First-principles data

Q: What does PBE give for PtAuSi$_{2}$ (P2$_{1}$/m)?
A: The ⟨d⟩ from the Au site to its 10 NNs is 2.923 Å.

Task: estimate the PBEsol result for Au2PdNiSi4 (Pm).
Answer: ⟨d⟩ from the Au site to its 10 NNs 2.731 Å

Task: estimate the PBE result for PtAu2NiSi4 (Pm).
Answer: ⟨d⟩ from the Au site to its 10 NNs 2.920 Å